RPBE//rev-vdW-DF2 predicts that the reaction Si2H6* → 2 SiH3* on Ni/Si-terminated NiSi(111) precovered with 1.9 (EtCp) per nm² (in-plane cell area 1.54 nm²) (remark: the barrier may be far too high, as the top wasn't joined to the reactant; any barrier to entering the layer is left out; no saddle, as the path falls straight to the products) has an energy of the highest point on the proposed path relative to the gas-phase reactant of 1.25 eV. HSE06 on r2SCAN geometries gives an In atom (bonded to 6 O; to 5 O without the defect; 2.99 Å from the defect) at interstitial H (charge +1; as a hydroxyl; nearest metals Zn at 2.5 Å, In at 2.8 Å, In at 2.9 Å, In at 3.0 Å and In at 3.0 Å) in a-In–Ga–Zn–O with cation ratio In:Ga:Zn = 10:1:1 (remark: such values missed their lab check, which had only other elements; a learned potential made the glass; the structure isn't a minimum in HSE06; includes a lasting rearrangement of the glass; the sign means little, as η is near 1) a C_Q(¹¹⁵In) of -215 MHz.